Crystal  Symmetry  Method  Remark  Result
Sr₅As₂P₆  C2/m, no. 12  HSE06 + spin-orbit coupling  -  intrinsic carrier concentration n_i at T = 900 K 4.7e+15 per cm³
bismuth sulphide (Bi₂S₃)  R3̄c, no. 167  r2SCAN + spin-orbit coupling  The undoped crystal's own electrons and holes change the coefficient by 10 μV/K or more up to 10¹⁸ per cm³ at 600 K and up to 10¹⁹ at 900 K, and the second set's often at heavier doping and lower temperature too. Those values hang on the gap, and on giving electrons and holes the same relaxation time. r2SCAN usually makes a gap too narrow. HSE06 gives these bands a gap of 0.86 eV  intrinsic carrier concentration n_i at T = 600 K 1.6e+17 per cm³; intrinsic carrier concentration n_i at T = 900 K 2.6e+18 per cm³
CaPdTe  P6₃/mmc, no. 194  HSE06 + spin-orbit coupling  -  intrinsic carrier concentration n_i at room temperature 5.4e+16 per cm³; intrinsic carrier concentration n_i at T = 600 K 9e+17 per cm³; intrinsic carrier concentration n_i at T = 900 K 4.7e+18 per cm³
Ce(SO4)2·4H2O  Fddd  r2SCAN + spin-orbit coupling  The undoped crystal's own electrons and holes change the coefficient by 10 μV/K or more up to 10¹⁸ per cm³ at 900 K, and the second set's often at heavier doping and lower temperature too. Those values hang on the gap, and on giving electrons and holes the same relaxation time. r2SCAN usually makes a gap too narrow. HSE06 gives these bands a gap of 2.56 eV; The holes are so heavy that they may hop rather than move in bands, which the calculation assumes  intrinsic carrier concentration n_i at T = 900 K 1.7e+18 per cm³
K₂CuVSe₄  Fddd, no. 70  HSE06 + spin-orbit coupling  -  intrinsic carrier concentration n_i at T = 900 K 4.9e+15 per cm³
CaCuScTe₃  P2₁/m, no. 11  HSE06 + spin-orbit coupling  -  intrinsic carrier concentration n_i at T = 600 K 4.9e+16 per cm³; intrinsic carrier concentration n_i at T = 900 K 9.2e+17 per cm³
titanium diphosphide (TiP₂)  Pnma, no. 62  r2SCAN + spin-orbit coupling  The undoped crystal's own electrons and holes change the coefficient by 10 μV/K or more up to 10²¹ per cm³ at 300 K, up to 10²¹ at 600 K and up to 10²¹ at 900 K, and the second set's often at heavier doping and lower temperature too. Those values, of which some even have their sign reversed, hang on the overlap, and on giving electrons and holes the same relaxation time. r2SCAN can close a real gap. HSE06 gives these bands no gap  intrinsic carrier concentration n_i at room temperature 9.1e+20 per cm³; intrinsic carrier concentration n_i at T = 600 K 1e+21 per cm³; intrinsic carrier concentration n_i at T = 900 K 1.2e+21 per cm³
Ba₆AsP₃  R3, no. 146  HSE06 + spin-orbit coupling  -  intrinsic carrier concentration n_i at T = 900 K 2.2e+16 per cm³
hexagonal antiperovskite Ba₃SbN  -  r2SCAN + spin-orbit coupling  The undoped crystal's own electrons and holes change the coefficient by 10 μV/K or more up to 10¹⁸ per cm³ at 900 K, and the second set's often at heavier doping and lower temperature too. Those values hang on the gap, and on giving electrons and holes the same relaxation time. r2SCAN usually makes a gap too narrow. HSE06 gives these bands a gap of 1.30 eV  intrinsic carrier concentration n_i at T = 600 K 1.9e+15 per cm³; intrinsic carrier concentration n_i at T = 900 K 1.2e+17 per cm³
hexagonal gallium monotelluride  -  HSE06 + spin-orbit coupling  -  intrinsic carrier concentration n_i at T = 600 K 1.2e+16 per cm³; intrinsic carrier concentration n_i at T = 900 K 2.9e+17 per cm³
Rb₂Sn₂O₃  R3̄m, no. 166  r2SCAN + spin-orbit coupling  -  intrinsic carrier concentration n_i at T = 600 K 6.5e+13 per cm³; intrinsic carrier concentration n_i at T = 900 K 8.6e+15 per cm³
Cu₂CdSiS₄  Pmn2₁, no. 31  r2SCAN + spin-orbit coupling  -  intrinsic carrier concentration n_i at T = 900 K 8.8e+15 per cm³